Computed values

* a-TiO$_2$:OH (4.1 per nm²) with O-Ru(cymene)(chd·H)* from the O-H* + Ru(cymene)(chd) step, H2 adsorbed, 1.46 nm² cell, gas at 10 Pa: transition-state theory on optB88-vdW//r²SCAN+rVV10 (remark: not checked against measurements; one patch of a glass that a learned potential made) log10 θ$_{eq}$ of the intact molecule at 250 °C, neglecting reactions -7.6
* Si$_{0.5}$Ge$_{0.5}$(100)-(2×1):H (1 H per dimer atom), reaction Si-H* + Hf(NMe2)4 → Si-NMe2* + HfH(NMe2)3 (Hf(NMe2)4 = tetrakis(dimethylamido)hafnium), 1.22 nm² cell, gas at 10 Pa: transition-state theory on ωB97M-V//r²SCAN+rVV10 (remark: r2SCAN+rVV10 missed its lab check on sticking probabilities; an approximate top, which may be no true saddle; one random arrangement of the alloy; with estimated vibrations) log k (base 10, k in s⁻¹) for the surface reaction from the adsorbed state at 250 °C 3.5
* amorphous SiO2 with 4.1 OH per nm², bis(ethylcyclopentadienyl)ruthenium adsorbed on a full inhibitor layer of phenol (bound by phenol + OH* → C6H5O* + H2O; 4.1 per nm²), less one molecule per cell,, 1.45 nm² cell: r²SCAN+rVV10 (remark: not checked against measurements; one patch of a glass that a learned potential made; the slab has a lower form) molecular adsorption energy (negative if bound) -0.91 eV
* 4H-SiC(0001), with one H on each top Si atom, reaction Si-H* + Hf(MeCp)2Me(OMe) → Si-OMe* + HfH(MeCp)2Me (Hf(MeCp)2Me(OMe) = methoxo(methyl)bis(methylcyclopentadienyl)hafnium), 0.98 nm² cell: optB88-vdW//r²SCAN+rVV10 (remark: r2SCAN+rVV10 missed its lab check on barriers; a lower path may exist; on the hexagonally stacked one of this polytype's two terraces) activation barrier relative to the adsorbed state 2.59 eV, apparent activation energy relative to the separated reactants 1.74 eV
* a-Si$_3$N$_4$ surface bearing 4.3 NH$_2$ groups and 4.3 NH groups per nm², reaction N-H* + Ir(MeCp)(chd) → N-Ir(chd)* + MeCpH (Ir(MeCp)(chd) = (1,3-cyclohexadiene)(methylcyclopentadienyl)iridium), 1.16 nm² cell, gas at 10 Pa: transition-state theory on optB88-vdW//r²SCAN+rVV10 (remark: r2SCAN+rVV10 missed its lab check on sticking probabilities; a higher saddle may lie on the way; includes a surface proton's move; its edge-sharing tetrahedra may be unusually reactive; one patch of a glass that a learned potential made; the slab has a lower form) log10 of the back-reaction rate constant in s⁻¹ at 250 °C 7.7
* bare Cu(100) surface, reaction MoCl5 → MoCl4* + Cl* at a full inhibitor layer of butanethiol (bound by BuSH → C4H9S* + ½ H2; 5.9 per nm²), less one molecule per cell,, 1.01 nm² cell: rev-vdW-DF2//r²SCAN+rVV10 (remark: not checked against measurements; includes a rearrangement of the surface; the inhibitors move aside, over an unknown barrier; the reference layer relaxed to a lower form) energy of the adsorbed products relative to the separated reactants -1.72 eV
* amorphous Al2O3 with 7.2 OH per nm², reaction O-H* + SiMe2(NMe2)2 → O-SiMe2(NMe2)* + HNMe2 (SiMe2(NMe2)2 = bis(dimethylamino)dimethylsilane), 1.11 nm² cell, gas at 10 Pa: transition-state theory on rev-vdW-DF2//r²SCAN+rVV10 (remark: this method missed its lab check on sticking probabilities; one patch of a glass that a learned potential made; the slab has a lower form) log10 of the back-reaction rate constant in s⁻¹ at 250 °C 4.0
* bare Ru(0001) surface, reaction Ru(acac)3 → Ru(acac)2* + acac* (Ru(acac)3 = tris(acetylacetonato)ruthenium), 1.57 nm² cell: rev-vdW-DF2//r²SCAN+rVV10 (remark: r2SCAN+rVV10 missed its lab check on barriers; a higher saddle may lie on the way; crowded by its periodic images; the adsorbed molecule has a nearly broken bond) activation barrier relative to the adsorbed state 0.90 eV
* amorphous RuO$_2$ film on Ru(0001) bearing 3.8 OH/nm² (model of the native oxide on Ru), reaction C3H9Si* + H2O → C3H10OSi + H* at a full inhibitor layer of (dimethylamino)trimethylsilane (bound by SiMe3(NMe2) + H* → SiC3H9* + C2H7N; 2.5 per nm²), 1.57 nm² cell, gas at 10 Pa: transition-state theory on r²SCAN+rVV10 (remark: this method missed its lab check on layers' densities and losses; a higher saddle may lie on the way; a lower path may exist; one patch of a glass that a learned potential made; the loss may only thin the layer; with estimated vibrations) log10 of net reaction events per site per second at 150 °C, disregarding competing reactions -13.0, log10 of net reaction events per site per second at 250 °C, disregarding competing reactions -10.4, log10 of net reaction events per site per second at 350 °C, disregarding competing reactions -8.7, log10 of net reaction events per site per second at 450 °C, disregarding competing reactions -7.5
* a-HfO$_2$ with a surface OH coverage of 6.7 per nm², reaction [C8H17O3P]H* + HfCp(NMe2)3 → [C8H17O3P]Hf(C5H5)(NMe2)2* + HNMe2 (HfCp(NMe2)3 = (cyclopentadienyl)tris(dimethylamido)hafnium) at a full inhibitor layer of octylphosphonic acid (bound by OctPO3H2 + OH* → PC8H17O3* + H* + H2O; 5.0 per nm²), 1.19 nm² cell, gas at 10 Pa: transition-state theory on ωB97M-V//r²SCAN+rVV10 (remark: not checked against measurements; from a constrained structure, not a true saddle; one patch of a glass that a learned potential made; the final products' energy is unknown; the reference layer relaxed to a lower form; with estimated vibrations) log10 of net reaction events per site per second at 150 °C, disregarding competing reactions -83.1, log10 of net reaction events per site per second at 250 °C, disregarding competing reactions -68.6, log10 of net reaction events per site per second at 350 °C, disregarding competing reactions -58.7
* model native oxide of W: a-WO$_3$, 4.1 OH nm⁻², reaction Mo(PhEt)2 → C16H19Mo* + H* (by C-H scission; Mo(PhEt)2 = bis(ethylbenzene)molybdenum), 1.46 nm² cell: r²SCAN+rVV10 (remark: not checked against measurements; one patch of a glass that a learned potential made) energy of the adsorbed products relative to the separated reactants -0.23 eV
* bare cubic TaN(100), distorted, full inhibitor layer of bis(dimethylamino)dimethylsilane (bound by SiMe2(NMe2)2 → SiC4H12N* + C2H6N*), 1.54 nm² cell, 1.3 molecules per nm²: rev-vdW-DF2//r²SCAN+rVV10 (remark: r2SCAN+rVV10 missed its lab check on layers' densities and losses; its electronic state is in doubt) average energy change of the reaction per molecule -2.13 eV
* Ge(100)-(2×1) with two H per dimer, one on each dimer atom, reaction Ge-H* + AsH3 → Ge-AsH2* + H2, 1.28 nm² cell: r²SCAN+rVV10 (remark: not checked against measurements) energy of the adsorbed products relative to the separated reactants -0.55 eV, energy of the separated products relative to the separated reactants -0.51 eV, desorption energy of the gaseous by-product 0.04 eV
* bare W(110), MoCl5 adsorbed on a full inhibitor layer of aniline (bound by aniline → C6H6N* + ½ H2; 2.7 per nm²), 1.48 nm² cell: r²SCAN+rVV10 (remark: the inhibitors move aside, over an unknown barrier) shortest distance from the molecule's Cl to the surface's W 2.46 Å, shortest distance from the molecule's Mo to the surface's W 2.69 Å, z-position of the precursor Mo relative to the top heavy atom of the undisturbed layer -2.6 Å, Bader net charge of the adsorbate -2.01 e
* pristine (100) surface of TiC, reaction Ru(tmm)(CO)3 → Ru(tmm)(CO)2* + CO* (Ru(tmm)(CO)3 = tricarbonyl(trimethylenemethane)ruthenium), 1.21 nm² cell: optB88-vdW//r²SCAN+rVV10 (remark: r2SCAN+rVV10 missed its lab check on barriers; a lower, reacted state exists) activation barrier relative to the adsorbed state 0.76 eV
* bare Co(0001), reaction CoCp(CO)2 → C7H4CoO2* + H* (by C-H scission; CoCp(CO)2 = dicarbonyl(cyclopentadienyl)cobalt), 0.84 nm² cell, gas at 10 Pa: transition-state theory on rev-vdW-DF2//r²SCAN+rVV10 (remark: this method missed its lab check on sticking probabilities; assumes that the H is carried off; other bonds change too; with estimated vibrations) log10 of net reaction events per site per second at 150 °C, disregarding competing reactions 4.0, log10 of net reaction events per site per second at 250 °C, disregarding competing reactions 4.2, log10 of net reaction events per site per second at 350 °C, disregarding competing reactions 4.2, log10 of net reaction events per site per second at 450 °C, disregarding competing reactions 4.2
* Si(100)-(2×1):NH$_2$,H (one pair per dimer, NH$_2$ confined to one side of the dimer row), bis(cyclopentadienyl)ruthenium adsorbed, 1.18 nm² cell: transition-state theory on HSE06-D3(BJ)//r²SCAN+rVV10 (remark: not checked against measurements) activation energy for molecular desorption from the Arrhenius equation at 250 °C 0.61 eV, log10 of the first-order rate constant for molecular desorption in s⁻¹ at 150 °C 9.2, log10 of the first-order rate constant for molecular desorption in s⁻¹ at 250 °C 10.6, log10 of the first-order rate constant for molecular desorption in s⁻¹ at 350 °C 11.6, log10 of the first-order rate constant for molecular desorption in s⁻¹ at 450 °C 12.2
* w-CoO(0001) with a bridging OH density of 5.7 × 10¹⁴ cm⁻² (Co native oxide model), reaction O-[C3H9Si]* + Ru(EtCp)2 → O-Ru(EtCp)* + [C3H9Si]EtCp (Ru(EtCp)2 = bis(ethylcyclopentadienyl)ruthenium) at a full inhibitor layer of (dimethylamino)trimethylsilane (bound by SiMe3(NMe2) + H* → SiC3H9* + C2H7N; 2.8 per nm²), 1.40 nm² cell, gas at 10 Pa: transition-state theory on rev-vdW-DF2//r²SCAN+rVV10 (remark: not checked against measurements; from a constrained structure, not a true saddle; this method nearly closes the oxide's gap; with estimated vibrations) log k (base 10, k in s⁻¹) for the surface reaction from the adsorbed state at 250 °C -46.1
* bare Ir(111) surface, MoF6 adsorbed, 1.02 nm² cell: r²SCAN+rVV10 (remark: the adsorbed molecule has a nearly broken bond) supercell dipole moment change due to adsorption, positive when the positive end points to the vacuum -0.54 e Å, work function change upon adsorption 0.96 eV, ΔZPE for adsorption 0.00 eV, ΔS$_{ads}$^harm at 250 °C, 1 bar -173 J/(mol K)
* pristine (100) surface of TiN, (dimethylamino)dimethyl(3,3,3-trifluoropropyl)silane adsorbed, 1.16 nm² cell: transition-state theory on optB88-vdW//r²SCAN+rVV10 (remark: not checked against measurements) activation energy for molecular desorption from the Arrhenius equation at 250 °C 1.28 eV, log10 of the first-order rate constant for molecular desorption in s⁻¹ at 150 °C 4.9, log10 of the first-order rate constant for molecular desorption in s⁻¹ at 250 °C 7.9, log10 of the first-order rate constant for molecular desorption in s⁻¹ at 350 °C 9.9, log10 of the first-order rate constant for molecular desorption in s⁻¹ at 450 °C 11.2
* bare Mo(110), reaction MoF6 → MoF4* + F* + F* at a full inhibitor layer of (dimethylamino)trimethylsilane (bound by SiMe3(NMe2) → SiC5H14N* + ½ H2; 2.0 per nm²), less one molecule per cell,, 1.54 nm² cell: rev-vdW-DF2//r²SCAN+rVV10 (remark: not checked against measurements; from a constrained structure, not a true saddle) apparent activation energy relative to the separated reactants -4.16 eV
* clean (010) surface of orthorhombic NiSi (Pnma, b < a and b < c), reaction C4H9S* → C4H9* + S* at a full inhibitor layer of butanethiol (bound by BuSH → C4H9S* + H*; 4.4 per nm²), 1.13 nm² cell: transition-state theory on optB88-vdW//r²SCAN+rVV10 (remark: r2SCAN+rVV10 missed its lab check on layers' densities and losses; a lower path may exist; the loss may only thin the layer; the product can fall back, so it assumes a further step that takes 1 s; the products may lie far above their lowest places; the slab has a lower form; with estimated vibrations) log10 of net reaction events per site per second at 150 °C, disregarding competing reactions 0.6, log10 of net reaction events per site per second at 250 °C, disregarding competing reactions 0.5, log10 of net reaction events per site per second at 350 °C, disregarding competing reactions 0.5, log10 of net reaction events per site per second at 450 °C, disregarding competing reactions 0.4
* (0001)-oriented wurtzite ZnO with a hydroxyl-terminated surface carrying 5.6 bridged OH groups/nm², reaction [C4H9S]* + MoO2Cl2 → Cl* + [C4H9S]MoO2Cl at a full inhibitor layer of butanethiol (bound by BuSH + OH* → C4H9S* + H2O; 5.5 per nm²), less one molecule per cell,, 1.44 nm² cell: r²SCAN+rVV10 (remark: not checked against measurements; in the adsorbed product the ligand only bridges to the surface; other bonds change too; the polar slab has an unscreened field) energy of the adsorbed products relative to the separated reactants -0.69 eV
* rutile SnO$_2$(110) with 4.7 nm⁻² terminal OH and 4.7 nm⁻² bridging OH, reaction O-H* + HfCp(NMe2)3 → O-Hf(NMe2)3* + CpH (with further changes of bonds; HfCp(NMe2)3 = (cyclopentadienyl)tris(dimethylamido)hafnium), 1.29 nm² cell, gas at 10 Pa: transition-state theory on rev-vdW-DF2//r²SCAN+rVV10 (remark: this method missed its lab check on sticking probabilities; a higher saddle may lie on the way; a lower path may exist; an electron probably moves on adsorption; other bonds change too; sensitive to the slab's thickness; with estimated vibrations) log10 of net reaction events per site per second at 150 °C, disregarding competing reactions -8.4, log10 of net reaction events per site per second at 250 °C, disregarding competing reactions -7.6, log10 of net reaction events per site per second at 350 °C, disregarding competing reactions -7.1, log10 of net reaction events per site per second at 450 °C, disregarding competing reactions -6.7
* clean β-Mo$_2$N-type tetragonal W$_2$N(001), HfCl4 adsorbed, 1.46 nm² cell, gas at 10 Pa: transition-state theory on r²SCAN+rVV10 (remark: not checked against measurements; the slab has a lower form) log10 θ$_{eq}$ of the intact molecule at 250 °C, neglecting reactions 0.0
* hydroxylated m-ZrO$_2$($\bar{1}$11), bridging OH coverage 4.5 nm⁻², reaction Ru(acac)3 → Ru(acac)2* + acac* (Ru(acac)3 = tris(acetylacetonato)ruthenium), 1.33 nm² cell, gas at 10 Pa: transition-state theory on HSE06-D3(BJ)//r²SCAN+rVV10 (remark: r2SCAN+rVV10 missed its lab check on sticking probabilities; a lower, reacted state exists; the product can fall back, so it assumes a further step that takes 1 s; with estimated vibrations) log10 of net reaction events per site per second at 150 °C, disregarding competing reactions 0.2, log10 of net reaction events per site per second at 250 °C, disregarding competing reactions 0.7, log10 of net reaction events per site per second at 350 °C, disregarding competing reactions -0.8, log10 of net reaction events per site per second at 450 °C, disregarding competing reactions -3.0